First-principles data

[scalar-relativistic r2SCAN] isolated neutral Br–Ag atom pair, ΔE = E_pair − ΣE_atom, lowest electronic state identified (remark: not checked against measurements): interaction energy (2.2 Å apart) = -2.733 eV
[DD-RSH-CAM] beta-yttrium trifluoride, Ge_Y defect (remark: the carriers may be the host's own; a charge may not be stable; this method missed its lab check): lowest stable charge = -3 e
[HSE06 on r2SCAN geometries] amorphous ternary oxide containing indium and gallium in a mole ratio of 3 to 1, O atom (bonded to 3 In and 1 Ga; 2.75 Å from the defect) at an O vacancy holding one H (charge -1; as H on metal; the missing O was bonded to 1 In and 2 Ga; nearest metals Ga at 1.8 Å, In at 2.0 Å, Ga at 2.7 Å, Ga at 3.0 Å and Ga at 3.5 Å) (remark: such values missed their lab check; a learned potential made the glass; it may ionize in a larger cell; metals trap two of the electrons, and in HSE06 such forms are almost never as stable as charge +1): quadrupole coupling C_Q of ¹⁷O = 3.55 MHz
[harmonic transition-state theory on rev-vdW-DF2] the reaction SiCl* + H* → HCl* + Si* on Co(0001) (remark: this method missed its lab check on barriers; the path may rise further; only an estimate, as no saddle converged): log10 of the forward rate constant in s⁻¹ (200 °C, per site at unit coverages) = -15.7, log10 of the forward rate constant in s⁻¹ (300 °C, per site at unit coverages) = -10.4, log10 of the forward rate constant in s⁻¹ (400 °C, per site at unit coverages) = -6.6, log10 of the backward rate constant in s⁻¹ (300 °C, per site at unit coverages) = 3.2